First-principles data

crystal  symmetry  theory  result
Na2TlSbS4  P-421c  r²SCAN+rVV10 shifted to the HSE06 gap  static refractive index n(0) 2.38; high-frequency dielectric constant ε∞ 5.66; real refractive index (589 nm) 2.56; optical birefringence (λ → ∞) 0.061; optical anisotropy Δn (589 nm) 0.078; Abbe value 8.9
CaLaMg2  Fm-3m  r²SCAN  NN Ca–Mg separation 3.44 Å; NN La–Mg separation 3.44 Å